{"formula": "monoclinic FeZn6Ga6", "sg": "C2/m", "xc": "PBEsol", "average volume per atom [Å³ per atom]": 15.1}